[RPBE] hydrogen at the Σ11 [11̄0](113) symmetrical tilt grain boundary in body-centered cubic molybdenum, number of solute atoms per unit GB area = 1.01 nm⁻² (remark: the same calculation in r2SCAN missed its lab check): impurity segregation energy at its preferred segregation site, relative to its preferred site in bulk molybdenum (negative if bound) = -0.87 eV